Co in Fm-3m, solute Si on the (111) surface, unreconstructed, with the B step (close-packed, with a triangular microfacet), on the vicinal (332) surface with terraces 11.3 Å wide, one Si per 7.3 Å of step, with Si in place of a top-layer Co atom in the terrace's middle by r²SCAN+rVV10 on rescaled PBEsol geometries → local magnetic moment on Si 0.1 μB
Ta2AlC in P63/mmc, Si on Ta's site by r2SCAN → local magnetic moment on Si 0 μB, Ω_rel -4.0 Å^3, minimum Si-C distance 2.00 angstrom